According to r²SCAN, an In atom (bonded to 6 O; to 5 O without the defect; 3.20 Å from the defect) at interstitial H (charge -1; as H on metal; nearest metals Zn at 1.7 Å, Zn at 1.8 Å, In at 2.4 Å, In at 3.2 Å and Ga at 3.2 Å) in a-In–Ga–Zn–O with cation ratio In:Ga:Zn = 4:2:3 (remark: not checked against measurements; a learned potential made the glass; usually not the lowest form at this charge; includes a lasting rearrangement of the glass; without the cell's charged background, about 0.2 eV higher per unit of positive charge; with the core hole its sign may differ) has an In 1s BE shift (initial state only) vs. mean In BE of the defect-free film of -0.04 eV and an initial-state In 1s core-level binding energy shift relative to the same atom in the defect-free structure of -0.22 eV.
At the HSE06-D3(BJ)//r2SCAN+rVV10 level, the reaction In(CH3)3(g) → In(CH3)2* + CH3* (dissociative adsorption) at the two atoms of one dimer (bare Si and bare Si) on Si(001) 2x1 (rest of the surface covered with Cl) (lateral cell size 2.36 nm²) (remark: its k-points omit Γ, so the gap may be too wide) shows a calculated initial band gap E_g of the thin slab with its surface states of 1.56 eV, an E_HOMO (slab, vs. vacuum, before reaction) of -6.31 eV, a lowest unoccupied energy level of the starting slab with respect to vacuum of -4.75 eV and a calculated final-state thin-slab band gap (products adsorbed, surface states included) of 2.27 eV.